{"formula": "trigonal Cu2Al3", "sg": "P-3m1", "case": "vacant Al site", "xc": "DFT (PBEsol)", "remark": "the same calculation in r2SCAN missed its lab check on diffusion in compounds; its lowest form is Cu vacancy plus Cu on Al's site", "effective formation energy (stoichiometric crystal at 300 °C) [eV]": 0.23}
{"formula": "N_O in low-density a-InGaZnO4 (4.75 g/cm³)", "case": "O position with first-shell Ga at 1.86, 1.89 Å and In at 2.23 Å in the undefected host, EF at the CB minimum, (1/2)N2 and (1/2)O2 as energy references", "xc": "r2SCAN meta-GGA", "remark": "a learned potential made the glass; not checked against measurements, and a related check on crystals missed; a single hole may be bound too weakly; one site in one model", "formation energy (charge 0) [eV]": 4.62}
{"formula": "hexagonal Zr3O", "sg": "P6322", "case": "structure optimized with r2SCAN", "xc": "r2SCAN + SOC", "mean Fermi velocity [×10⁵ m/s]": 2.55}
{"formula": "SiF4 adsorbed on the fluorinated wurtzite ZnO(10-10) surface with a surface F density of 11.9 nm⁻²", "case": "adsorbed without dissociation, 0.75/nm²", "xc": "RPBE-D3//r2SCAN+rVV10", "remark": "not checked against measurements; distant slab atoms move, so it may depend on the cell's size; the surface is metastable, as it has a lower form; a bond of the surface opens", "adsorption energy (negative if bound) [eV]": 0.46}
{"formula": "the gas-phase dissociation BH(OiPr) → B(OiPr) + H", "xc": "ωB97M-V//ωB97X-D3(BJ)", "remark": "not checked against measurements", "bond dissociation energy at 0 K [eV]": 2.23}
{"formula": "supported In_3 cluster on a single layer of MoS2", "case": "most stable structure located, not reacted with the substrate", "xc": "rev-vdW-DF2", "remark": "the same calculation in r2SCAN+rVV10 missed its lab check", "binding energy per atom against isolated adatoms (positive if bound) [eV]": 0.25, "energy to detach one atom as an isolated adatom [eV]": 0.54, "binding energy per atom against free atoms (positive if bound) [eV]": 1.54}
{"formula": "bare (0001) face of ruthenium", "case": "HfCl4 adsorbed, 1.01 nm² surface unit cell, gas-phase pressure of 10 Pa", "xc": "transition-state theory on optB88-vdW//r2SCAN+rVV10", "remark": "not checked against measurements", "log10 of the equilibrium fractional coverage by the intact molecule, ignoring reactions (250 °C)": 0.0}
{"formula": "Ge(OEt)4 adsorbed on bare Cu(111)", "case": "adsorbed without dissociation, 0.67/nm²", "xc": "r2SCAN+rVV10", "remark": "this method missed its lab check; at best metastable, as a reacted form is lower in r2SCAN+rVV10", "adsorption energy (negative if bound) [eV]": -1.46}
{"formula": "clean Cu(111) surface versus an a-SiO2 surface with 4.1 OH groups per nm²", "case": "initial uptake of trichloro(cyclopentadienyl)hafnium after the inhibitor (dimethylamino)trimethylsilane (100 Pa; a full layer wherever it stays), at 10 Pa precursor", "xc": "transition-state theory on r2SCAN+rVV10 (no better than guessing on published processes)", "remark": "this method missed its lab check on sticking probabilities; first steps on ideal surfaces, not a film's selectivity; one patch of a glass that a learned potential made; the limits are for a further step that takes 1 s or no time; the slab has a lower form; this approach missed its lab check on selectivity; uptake on SiO2 may be too high", "lower limit of log10 of the uptake rate on Cu(111) over that on SiO2 (150 °C)": 20.9, "lower limit of log10 of the uptake rate on Cu(111) over that on SiO2 (250 °C)": 14.8, "upper limit of log10 of the uptake rate on Cu(111) over that on SiO2 (150 °C)": 23.8, "upper limit of log10 of the uptake rate on Cu(111) over that on SiO2 (250 °C)": 20.5}
{"formula": "C2H6/Si(100)-(2×1)-H (one H bonded to each dimer atom)", "case": "adsorbed without dissociation, 0.85/nm²", "xc": "rev-vdW-DF2//r2SCAN+rVV10", "remark": "not checked against measurements", "adsorption energy (negative if bound) [eV]": -0.18}
{"formula": "cubic Ir", "sg": "Fm-3m", "case": "B_{i} diffusion", "xc": "r2SCAN+rVV10 + harmonic transition-state theory on rescaled r2SCAN geometries and vibrations", "remark": "the same calculation in r2SCAN missed its lab check on diffusivities", "log10 of the diffusivity in m²/s (100 °C)": -38.5, "log10 of the diffusivity in m²/s (400 °C)": -24.0, "log10 of the diffusivity in m²/s (800 °C)": -17.3, "activation energy of diffusion (Arrhenius slope at 400 °C) [eV]": 2.41, "log10 of the diffusion prefactor D0 in m²/s (400 °C)": -6.0}
{"formula": "gas-phase electron-impact dissociative ionization e + In(O)H → InH⁺ + O + 2e", "xc": "B2GP-PLYP-D3(BJ)//ωB97X-D3(BJ)", "remark": "not checked against measurements", "thermochemical threshold energy at 0 K [eV]": 11.38}